r²SCAN+rVV10 predicts that Cmcm Y3Ge4(001) on P63/mmc MnTe(0001) has a d_min (film–substrate) of 3.13 Å and an interfacial dipole of -1.57 eV.

r²SCAN+rVV10 gives a Ni(100)/ZnSe(100) stack a d_min (film–substrate) of 2.29 Å and an interfacial dipole of -1.46 eV.